crystal, symmetry, system, method, remark, result
A-type Y2O3, P-3m1, "W substituting for Y, 1 in 18", r2SCAN, -, net spin moment of the cell 3 μB
Sc2CoSiGe, "C2/m, No. 12", -, PBEsol, -, density of states within about 0.2 eV of the Fermi level 0.636 states/eV per atom
Ti5N, "C2/c, No. 15", -, AM05, -, density of states within about 0.4 eV of the Fermi level 0.967 states/eV per atom
Fe3Sn, "Pm-3m, No. 221", "(111) surface, 8.6 Å film", r2SCAN, -, net magnetic moment 2.0 μB per atom
chalcopyrite AgInTe2, -, "Fe_In, 1 in 10", PBEsol, "doubtful: the moment doesn't fit the electron count, so bands are partly filled on this k-mesh", net spin moment of the cell 4.252 μB; largest spin moment on one atom 3.191 μB
MgGe2I6, "C2/m, No. 12", "isolated sheet, 2 layers", rVV10, -, electron affinity 3.7 eV
InGa4BP6, P1, "neutral Ga vacancy (site 2 of 4), 24-atom cell, from the pure elements", MACE-MPA-0 (machine-learned potential), -, formation energy 2.8 eV
Sn5STe4, "C2/m, No. 12", "neutral Va_Sn (site 3 of 3), 30-atom cell", HSE06, -, calculated widest gap near the Fermi level 0.438 eV; calculated gap between filled and empty levels 0.000 eV